DFT results

polar orthorhombic Hf0.5Zr0.5O2 (space group 29) with cation-site Pr at 18.8% and compensating O vacancies on 4.69% of the O sublattice, stress-free, one Hf13Zr13Pr6O61 SQS, monodomain, 1 = long axis, 3 = polarization direction with fluorite as the nonpolar reference
functional: r2SCAN+rVV10
remark: not checked against measurements; the polar phase is strongly distorted
piezoelectric constant e33: -0.06 C/m2
piezoelectric constant e31: 0.53 C/m2
piezoelectric constant e32: -0.39 C/m2
piezoelectric constant e15: 0.28 C/m2
piezoelectric constant e24: 0.71 C/m2

Pca21 Hf0.5Zr0.5O2 with Se replacing 6.25% of the anions, stress-free, one Hf16Zr16O60Se4 SQS, monodomain, 1 = long axis, 3 = polarization direction with fluorite as the nonpolar reference
functional: DFT-LDA
remark: not checked against measurements
piezoelectric constant e33: -1.29 C/m2
piezoelectric constant e31: -0.87 C/m2
piezoelectric constant e32: -2.32 C/m2
piezoelectric constant e15: -0.21 C/m2
piezoelectric constant e24: 0.59 C/m2

wurtzite GaN with Li on 8.33% of the cation sites and Zr on 16.7% of the cation sites, stress-free, one quasi-random Ga36Zr8Li4N48 cell, single domain
functional: r²SCAN
remark: not checked against measurements
piezoelectric constant e33: 1.64 C/m2
piezoelectric constant e31: -0.40 C/m2
piezoelectric constant e15: -0.28 C/m2
effective thin-film piezoelectric coefficient e31,f: -1.07 C/m2

Pca2_1 ZrO2:Mg with 3.12% Mg on the cation sublattice and 1.56% compensating plus 1.56% uncompensated V_O on the O sublattice, stress-free, one Zr31MgO62 SQS, monodomain, 1 = long axis, 3 = polarization direction with fluorite as the nonpolar reference
functional: GGA-PBEsol
remark: not checked against measurements
piezoelectric constant e33: -1.56 C/m2
piezoelectric constant e31: -1.21 C/m2
piezoelectric constant e32: -1.61 C/m2
piezoelectric constant e15: -0.19 C/m2
piezoelectric constant e24: 0.80 C/m2